Computed values

(100) As3 B5 Sb2 surface (C2), 7.8 Å film by r2SCAN+D3(BJ) => ionisation energy 5.30 eV